Calculated properties

Task: estimate the DFT (r2SCAN) result for a P interstitial (P_i) in zinc blende SiC (charge state +5).
Answer: nearest-neighbor P–C distance (2 C atoms) 1.75 Å, P–C bond-stretching stiffness for each of the 2 C atoms closest to P 14.2 eV/Å², 3rd to 4th shortest P–C interatomic distance 1.91 Å, P–C bond-stretching force constant k (3rd–4th closest C atoms) 4.1 eV/Å², distance between P and its nearest Si neighbour 2.40 Å and P–Si stretching force constant for the nearest Si atom 8.4 eV/Å²

Task: estimate the HISS result for H interstitial near the nitrided SiO2/4H-SiC interface on the polar (0001) and (000-1) faces (in a-SiO2 at a distance of 1.1 Å from interface 1, where the 4H-SiC (0001) Si face meets nitrided SiO2, attached to 1 C when q = +2 and 1 Si when q = -1) (remark: one site in one model; includes a wider rearrangement of the stack; the same calculation in HSE06 missed its lab check).
Answer: effective U for charge state +1 1.96 eV

Task: estimate the HSE06 (relaxed in HSE06) result for chlorine substituting for oxygen in amorphous indium gallium zinc oxide (In:Ga:Zn = 1:3:6) (threefold O site in the pristine host, with Ga at 1.83 Å, Zn at 2.04 Å and In at 2.13 Å) (remark: a learned potential made the glass; not checked against measurements; one site in one model).
Answer: reaction energy for filling the oxygen vacancy with ½Cl2 (charge state 0 → +1, Fermi level at the CBM, negative if favorable) -2.44 eV and reaction energy for filling the oxygen vacancy with ½Cl2 (charge state +2 → +1, Fermi level at the CBM, negative if favorable) -2.45 eV

Task: estimate the CCSD(T)//ωB97X-D3(BJ) result for the Cl⁻ + WBr2⁺ ion-pair channel of gas-phase WClBr2 under electron impact (remark: not checked against measurements).
Answer: Eth (thermochemical, 0 K) 8.67 eV